compound  symmetry  functional  magnetic moment [μB per atom]
HfOs2  P63/mmc  r2SCAN meta-GGA  0.00
magnesium tin nitride  No. 26  HSE06 hybrid DFT  0.00